Computed values

## W4NbMo5 (P4/mmm), on the lattice of Ta4NbMo5
r2SCAN-L results
remark: doubtful
average DOS within approximately ±0.2 eV of the Fermi level: 0.599 states/eV per atom